mBEEF predicts that the neutral Na self-interstitial in Na2ThF6 in P-31m, trigonal (supercell size: 27 atoms) has a total spin moment per cell of 1 μ_B and a max. atomic spin moment m_s of 0.329 μ_B. rVV10 gives Bi3Sb3S4Te5 in P1, triclinic a calculated bandgap of 0.4 eV. v2-sregTM gives Mg2PtS4 in Imma, orthorhombic (remark: doubtful: the gap is so narrow that the bands may be inverted) an effective mass of electrons of 0.38 m_0. optB88-vdW predicts that a Ge-on-Cd substitution in CdSiP2 in I-42d, tetragonal (sublattice concentration 1/10) (remark: doubtful: it includes the strain energy of another functional's geometry) has a substitutional energy of 1.5 eV. HSE predicts that a S-on-O substitution in PNO in Cc, monoclinic (sublattice concentration 1/12) has a substitutional energy of 3.8 eV. GGA-PBEsol predicts that a neutral vacant N site (site 4 of 4) in TaNb4CN4 in I4mm, tetragonal (supercell size: 50 atoms) (remark: doubtful: the average over energy may be far from the value at the Fermi level itself, and can even change the other way) has an electronic density of states near the Fermi level (within about 0.4 eV) of 0.395 states/eV per atom. PET-OMAD-S (machine-learned potential) gives the neutral Bi self-interstitial in Ge2BiGaTe5 in R3m, rhombohedral (36-atom simulation cell, with respect to the elemental phases) (remark: doubtful: it includes the strain energy of another functional's geometry) an E_f of -0.3 eV. r²SCAN+D3(BJ) predicts that the (010) surface of Sc6ZnAl5 in Cmmm (14.2 Å film) has an electronic density of states near the Fermi level (within about 0.2 eV) of 0.489 states/eV per atom.